r2SCAN + spin-orbit coupling predicts that Mg9Si5 (space group P63/m) has a valence-band spin-splitting energy of 0.00 meV, a valence-band linear Rashba/Dresselhaus spin-splitting coefficient of 0.00 eV Å, a spin splitting ΔCB of 0.00 meV and a spin-splitting strength α in the conduction band of 0.00 eV Å.
r2SCAN + spin-orbit coupling gives Cs2Se2S (space group Cmc2_1, #36) a valence-band spin-splitting energy of 6 meV, a spin splitting ΔCB of 0.00 meV and a spin-splitting strength α in the conduction band of 0.15 eV Å.
r2SCAN + spin-orbit coupling gives K2Bi2Al2O7 (space group P-3m1, #164) a valence-band spin-splitting energy of 0.00 meV, a valence-band linear Rashba/Dresselhaus spin-splitting coefficient of 0.00 eV Å, a spin splitting ΔCB of 0.00 meV and a spin-splitting strength α in the conduction band of 0.00 eV Å.
r2SCAN + spin-orbit coupling gives SrPdF6 (space group R-3) a valence-band spin-splitting energy of 0.00 meV, a valence-band linear Rashba/Dresselhaus spin-splitting coefficient of 0.00 eV Å, a spin splitting ΔCB of 0.00 meV and a spin-splitting strength α in the conduction band of 0.00 eV Å.
r2SCAN + spin-orbit coupling gives C10H12CdO8 (space group C2/c, #15) a valence-band spin-splitting energy of 0.00 meV, a valence-band linear Rashba/Dresselhaus spin-splitting coefficient of 0.00 eV Å, a spin splitting ΔCB of 0.00 meV and a spin-splitting strength α in the conduction band of 0.00 eV Å.
r2SCAN + spin-orbit coupling gives BaSr2Al2As4 (space group C2/m, #12) a valence-band spin-splitting energy of 0.00 meV, a valence-band linear Rashba/Dresselhaus spin-splitting coefficient of 0.00 eV Å, a spin splitting ΔCB of 0.00 meV and a spin-splitting strength α in the conduction band of 0.00 eV Å.
r2SCAN + spin-orbit coupling predicts that USe2O7 (space group P-1, #2) has a valence-band spin-splitting energy of 0.00 meV, a valence-band linear Rashba/Dresselhaus spin-splitting coefficient of 0.00 eV Å, a spin splitting ΔCB of 0.00 meV and a spin-splitting strength α in the conduction band of 0.00 eV Å.
r2SCAN + spin-orbit coupling gives Sr2BiInS5 (space group Cmc2_1, #36) a valence-band spin-splitting energy of 4 meV, a spin splitting ΔCB of 61 meV and a spin-splitting strength α in the conduction band of 0.43 eV Å.
r2SCAN + spin-orbit coupling predicts that Rb2Pt(IO3)6 (space group R-3) has a valence-band spin-splitting energy of 0.00 meV, a valence-band linear Rashba/Dresselhaus spin-splitting coefficient of 0.00 eV Å, a spin splitting ΔCB of 0.00 meV and a spin-splitting strength α in the conduction band of 0.00 eV Å.
r2SCAN + spin-orbit coupling predicts that KNaMgO2 (space group C2/c, #15) has a valence-band spin-splitting energy of 0.00 meV, a valence-band linear Rashba/Dresselhaus spin-splitting coefficient of 0.00 eV Å, a spin splitting ΔCB of 0.00 meV and a spin-splitting strength α in the conduction band of 0.00 eV Å.
r2SCAN + spin-orbit coupling predicts that Cu4HfSe4 (space group I-42m, #121) has a valence-band spin-splitting energy of 0.00 meV and a spin splitting ΔCB of 0.00 meV.
r2SCAN + spin-orbit coupling predicts that Cs3NaHg2Cl8 (space group P-3m1, #164) has a valence-band spin-splitting energy of 0.00 meV, a valence-band linear Rashba/Dresselhaus spin-splitting coefficient of 0.00 eV Å, a spin splitting ΔCB of 0.00 meV and a spin-splitting strength α in the conduction band of 0.00 eV Å.